At the PBEsol on r2SCAN+rVV10 geometries level, a wurtzite ZnO(0001) thin-film capacitor with its top and bottom Ir(111) electrodes shorted together (8 cation planes thick, fcc Ir strained to fit the film, abrupt single-domain model) (remark: the same calculation in r2SCAN+rVV10 missed its lab check; carriers spilled into the film in r2SCAN+rVV10, so barriers and fields reflect a pinned band edge, not the interface; includes any change in the interface's bonding) shows a change in electron Schottky barrier height on polarization reversal (P away from minus toward the electrode) of -0.81 eV. According to PBEsol with a finer k-mesh on r2SCAN+rVV10 geometries, a shorted capacitor of tetragonal (P4mm) BaTiO3 (001) between Ag(001) electrodes (17 cation planes thick, ending in TiO2, fcc Ag strained to fit the film, abrupt single-domain model) (remark: the same calculation in r2SCAN+rVV10 missed its lab check; sensitive to the k-mesh; sensitive to spin; carriers spilled into the film in r2SCAN+rVV10, so barriers and fields reflect a pinned band edge, not the interface; includes any change in the interface's bonding) has a change in electron Schottky barrier height on polarization reversal (P away from minus toward the electrode) of 0.12 eV. At the r2SCAN+rVV10 level, a shorted capacitor of wurtzite GaN (0001) between Al(111) electrodes (8 cation planes thick, fcc Al strained to fit the film, single domain) (remark: this method missed its lab check; an electrode reconstructed; an interface reacted; sensitive to the k-mesh; includes any change in the interface's bonding) shows a change in electron Schottky barrier height on polarization reversal (P away from minus toward the electrode) of -0.18 eV, a Φn(P away from electrode) − Φn(P toward electrode), scaled to a thick film of -0.18 eV and a λ_eff of the electrode/film interface of -0.006 angstrom. According to LDA on r2SCAN+rVV10 geometries, a shorted parallel-plate capacitor made of (0001)-oriented WZ Al₀.₆₇Sc₀.₃₃N and (111)-oriented, titanium-terminated TiN electrodes (16 cation planes thick, ordered alloy with zigzag chains of the rarer cation, rock-salt TiN strained to fit the film, abrupt single-domain model) (remark: the same calculation in r2SCAN+rVV10 missed its lab check; the electrode is strained by up to 5.6%; includes any change in the interface's bonding) has a change in electron Schottky barrier height on polarization reversal (P away from minus toward the electrode) of -0.95 eV.